Crystal & Symmetry & Functional & Raman shift Δν̃ of the most intense peak [1/cm] & Raman peak area percent (strongest line) & Raman efficiency of the strongest peak [×10⁻⁹ per cm per sr] & Raman efficiency (total) [×10⁻⁹ per cm per sr] & ⟨ε_∞⟩ \\
\hline
Ba2YInS5 & Cmc21 & r2SCAN+rVV10 and r2SCAN & 341 & 14 & 360 & 2500 & 5.34 \\
SrGe2O5 & P-1 & r²SCAN & 523 & 21 & 70 & 330 & 3.59 \\